First-principles data

At the DFT (r2SCAN) level, polar Pca2₁ Hf0.5Zr0.5O2 with cation-site fractions of 12.5% Y and 12.5% Nb (stress-free, one quasi-random Hf12Zr12Y4Nb4O64 cell, uniform polarization reversal with the polar and spacer layers swapping roles) (remark: the same calculation in r2SCAN+rVV10 missed its lab check; another path to the same state is lower; real films switch at far lower fields) shows an intrinsic Ec from the steepest slope of the path (forward) of 8.4 MV/cm and an intrinsic Ec from the steepest slope of the path (backward) of 9.7 MV/cm. At the r²SCAN+rVV10 level, HfO2 (polar orthorhombic Pca2₁) doped with Lu on 6.25% of the cation sublattice and charge-balanced by vacancies on 1.56% of O sites (stress-free, one quasi-random Hf30Lu2O63 cell, uniform polarization reversal with oxygen crossing the cation planes, through Pbcm) (remark: this method missed its lab check; real films switch at far lower fields) shows an intrinsic Ec from the steepest slope of the path (forward) of 18.9 MV/cm and an intrinsic Ec from the steepest slope of the path (backward) of 17.8 MV/cm.